Computed values

| formula | space group | theory | E_f [eV/atom] |
|---|---|---|---|
| TiSiO4 | F-43m | LAK | -3.14 |